DFT results

- Cu₃ScZr₂ in P4/mmm: r2SCAN meta-GGA (remark: metallic, and in good metals electrons carry most of the heat) K/G 2.80, longitudinal sound velocity 4.99 km/s, transverse sound velocity 2.46 km/s, Debye sound velocity v_D 2.76 km/s, Debye temperature T_D 318 K, amorphous limit of the lattice thermal conductivity 0.83 W m-1 K-1
- BiInZn in F4̄3m: r2SCAN+rVV10 (remark: metallic, and in good metals electrons carry most of the heat) K/G 4.87, longitudinal sound velocity 2.81 km/s, transverse sound velocity 1.13 km/s, Debye sound velocity v_D 1.28 km/s, Debye temperature T_D 128 K, amorphous limit of the lattice thermal conductivity 0.32 W m-1 K-1
- SrFeBP2O8(OH)2 in C2/c: r2SCAN+U K/G 1.68, longitudinal sound velocity 6.65 km/s, transverse sound velocity 3.83 km/s, Debye sound velocity v_D 4.26 km/s, Debye temperature T_D 577 K, amorphous limit of the lattice thermal conductivity 1.7 W m-1 K-1
- Au₂CrPd in P4/mmm: r2SCAN meta-GGA (remark: metallic, and in good metals electrons carry most of the heat) K/G 3.78, longitudinal sound velocity 3.75 km/s, transverse sound velocity 1.66 km/s, Debye sound velocity v_D 1.87 km/s, Debye temperature T_D 220 K, amorphous limit of the lattice thermal conductivity 0.61 W m-1 K-1